Computed values

Compound & Case & Functional & Result \\
\hline
reaction intermediate of Si-N bond cleavage by OH⁻ ions in water for SiF3-N(SiH3)2, a molecular cluster model of silicon nitride & 2 further explicit waters, etchant at 1 mol/L, associative path; at this point: adduct & B3LYP-D4/C-PCM & Si–N(leaving group) distance 1.753 Å; new Si–O bond length 1.656 Å; angle between the newly bound group and the leaving group at the reaction center 124 ° \\
fourth transition state in the aqueous cleavage of the Si-N bond of Si(OSiH3)(NH2)2-NHSiH3 (a cluster model of silicon oxynitride) by water (helped by NH3) & 3 further explicit waters, etchant at 1 mol/L, associative path; at this point: H transfer & B3LYP-D4/C-PCM & Si–N(leaving group) distance 1.912 Å; magnitude of the imaginary frequency ν‡ 781 1/cm \\
fourth intermediate in the aqueous cleavage of the Si-N bond of Si(NHSiH3)(NH2)2-NH2 (a cluster model of silicon nitride) by HF with H3PO4 & 3 further explicit waters, etchant at 1 mol/L, its parts already together, associative path; at this point: adduct & B3LYP-D4/C-PCM & Si–N(leaving group) distance 1.862 Å; new Si–F bond length 1.719 Å; angle between the newly bound group and the leaving group at the reaction center 88 ° \\
fourth intermediate in the aqueous cleavage of the Si-N bond of SiF3-N(SiH3)2 (a cluster model of silicon nitride) by H3PO4 & 2 further explicit waters, etchant at 1 mol/L, associative path; at this point: adduct & B3LYP-D4/C-PCM & Si–N(leaving group) distance 1.996 Å \\
the first transition state in the aqueous cleavage of the Si-N bond of Si(NHSiH3)2(NH2)-NHSiH3 (a cluster model of silicon nitride) by HO2⁻ (keeping its O-O bond) & 3 further explicit waters, etchant at 1 mol/L, associative path; at this point: Si-O forms & B3LYP-D4/C-PCM & Si–N(leaving group) distance 1.721 Å; magnitude of the imaginary frequency ν‡ 112 1/cm; d(Si–O) of the forming bond 2.465 Å; ∠(forming bond, bond to LG) 76 ° \\
fourth transition state in the aqueous cleavage of the Si-N bond of Si(NHSiH3)2(NH2)-NHSiH3 (a cluster model of silicon nitride) by HF2⁻ with NH4⁺ & 3 further explicit waters, etchant at 1 mol/L, its parts already together, associative path; at this point: Si-N breaks & B3LYP-D4/C-PCM & Si–N(leaving group) distance 2.594 Å; magnitude of the imaginary frequency ν‡ 98 1/cm \\
the second transition state in the aqueous cleavage of the Si-N bond of SiF3-N(SiH3)2 (a cluster model of silicon nitride) by H3PO4 & 1 further explicit water, etchant at 1 mol/L, associative path; at this point: H transfer & B3LYP-D4/C-PCM & Si–N(leaving group) distance 1.801 Å; magnitude of the imaginary frequency ν‡ 1011 1/cm \\
second intermediate in the aqueous cleavage of the Si-N bond of SiF2-NH in the ring SiF2NH(SiH2NH) (a cluster model of silicon nitride) by F⁻ & 3 further explicit waters, etchant at 1 mol/L, associative path; at this point: adduct & B3LYP-D4/C-PCM & Si–N(leaving group) distance 1.722 Å \\
the first transition state in the aqueous cleavage of the Si-N bond of SiF3-NHCH3 (a cluster model of SiCN) by water & 3 further explicit waters, in pure water, associative path; at this point: Si-O forms & B3LYP-D4/C-PCM & Si–N(leaving group) distance 1.658 Å; magnitude of the imaginary frequency ν‡ 41 1/cm; d(Si–O) of the forming bond 3.209 Å; ∠(forming bond, bond to LG) 75 ° \\